Q: What does MS-PBEl give for a neutral In antisite on the Se site (3-fold site) in YInSe2 in R3m (28-atom supercell) (remark: doubtful: the moment doesn't fit the electron count, so bands are partly filled on this k-mesh)?
A: The net spin magnetic moment per cell is 0.556 Bohr magnetons and the maximum site-projected spin moment is 0.047 Bohr magnetons.

Task: estimate the r²SCAN result for a W-for-Hf substitution in tetragonal hafnium(IV) oxide (x_W = 6.25%).
Answer: net spin magnetic moment per cell 2 Bohr magnetons and maximum site-projected spin moment 1.118 Bohr magnetons

Q: What does r2SCAN+D3(BJ)-ATM give for a Ge-for-Ga substitution (site 4 of 7) in Ga7AlP2Sb6 in Cm (1 of 21 replaced) (remark: doubtful: the moment doesn't fit the electron count, so bands are partly filled on this k-mesh)?
A: The net spin magnetic moment per cell is 0.814 Bohr magnetons and the maximum site-projected spin moment is 0.105 Bohr magnetons.

Q: What does r²SCAN give for a neutral Cs vacancy in elpasolite Cs2NaBiF6 in Fm-3m (30-atom supercell)?
A: The net spin magnetic moment per cell is 1.001 Bohr magnetons and the maximum site-projected spin moment is 0.093 Bohr magnetons.

Task: estimate the HSE06 result for a neutral O interstitial in NiAg8 in I4/mmm (27-atom cell).
Answer: net spin magnetic moment per cell 1.26 Bohr magnetons and maximum site-projected spin moment 0.875 Bohr magnetons

Task: estimate the HSEsol result for a neutral Cr vacancy in Ti3Cr2C2N3 in R-3m (40-atom cell).
Answer: net spin magnetic moment per cell 18.22 Bohr magnetons and maximum site-projected spin moment 2.536 Bohr magnetons

Task: estimate the EV93 result for a neutral Cu self-interstitial in cupric sulfate in Pnma (48-atom supercell) (remark: not the ground state; doubtful: the moment doesn't fit the electron count, so bands are partly filled on this k-mesh).
Answer: net spin magnetic moment per cell 5.421 Bohr magnetons and maximum site-projected spin moment 0.602 Bohr magnetons

Q: What does PBEsol give for a neutral I vacancy (site 1 of 3) in Rb4KI5 in Immm (30-atom cell) (remark: doubtful: the moment doesn't fit the electron count, so bands are partly filled on this k-mesh)?
A: The net spin magnetic moment per cell is 0.793 Bohr magnetons and the maximum site-projected spin moment is 0.021 Bohr magnetons.

Task: estimate the r²SCAN result for a neutral Zn vacancy (site 2 of 2) in MgCdZn6O8 in P3m1 (32-atom supercell).
Answer: net spin magnetic moment per cell 1.994 Bohr magnetons and maximum site-projected spin moment 0.462 Bohr magnetons

Q: What does mBEEF give for a neutral Al vacancy (site 1 of 6) in GaAl6N3P4 in R3m (42-atom cell) (remark: doubtful)?
A: The net spin magnetic moment per cell is 0.375 Bohr magnetons and the maximum site-projected spin moment is 0.058 Bohr magnetons.

Q: What does HSE06+D3(BJ) give for a neutral vanadium antisite on the Hf site (site 1 of 3) in VHf3TaS10 in P3m1 (45-atom supercell)?
A: The net spin magnetic moment per cell is 4.179 Bohr magnetons and the maximum site-projected spin moment is 1.186 Bohr magnetons.

Task: estimate the r²SCAN result for an Ag-for-Mg substitution in Li2CaMgCl6 in R3 (1 of 4 replaced).
Answer: net spin magnetic moment per cell 1 Bohr magnetons and maximum site-projected spin moment 0.378 Bohr magnetons